First-principles data

HSE06 hybrid DFT run on ordered Cd₀.₅Hg₀.₅Se₀.₅Te₀.₅ in R3m, (112̄0) face, thickness t = 8.9 Å finished: computed energy band gap = 1.59 eV
HSE06 hybrid DFT run on TiMnO₄ in I4̄m2, (100) face, thickness t = 3.7 Å finished: computed energy band gap = 2.52 eV
r2SCAN+SOC run on IrRhPd in P3̄m1, (101̄1) face, thickness t = 9.2 Å finished: computed energy band gap = 0.00 eV
HSE06 hybrid DFT run on Ru₂RhCo₃ in P3m1, (112̄0) face, thickness t = 7.9 Å finished: computed energy band gap = 0.00 eV
WC run on BaCuCrAs₂ in I4̄m2, (100) face, thickness t = 4.1 Å finished: computed energy band gap = 0.00 eV
HSE12s run on Hg5SeTe4 in I-4, (100) surface, 20.3 Å film finished: computed energy band gap = 0.96 eV
r2SCAN+SOC run on RhCu₅ in C2/m finished: computed energy band gap = 0.00 eV
GGA-PBEsol run on Sr2ZnO2I2 in I4/mmm, sheet, 3 layers finished: computed energy band gap = 1.45 eV
HSE06 hybrid DFT run on YbAuSb, film with its surfaces parallel to the (101̄0) planes, thickness ≈ 8 Å, Pd substituted for the outermost Au finished: computed energy band gap = 0.00 eV
r2SCAN-L run on BiTeSe₄ in P1̄ finished: computed energy band gap = 0.00 eV
HSE06 hybrid DFT run on CaCuBi in Pnma finished: computed energy band gap = 0.00 eV
TASK run on BaInBi in P3m1 finished: computed energy band gap = 0.85 eV
DFT-LDA run on Sc₆GeSe₂S₃ in C2/m, (010) face, thickness t = 5.6 Å finished: computed energy band gap = 0.00 eV
WC run on CsBr₂ in I4/mmm, (110) face, thickness t = 3.4 Å finished: computed energy band gap = 2.16 eV
vdW-DF2 run on ZrMoGe in Pnma, (001) face, thickness t = 12.4 Å finished: computed energy band gap = 0.00 eV
HSE12s run on Mg₃YCu₃, film with its surfaces parallel to the (0001) planes, ca. 9 Å thick, in the ordered crystal's own setting, outermost Mg sites occupied by Cd finished: computed energy band gap = 0.00 eV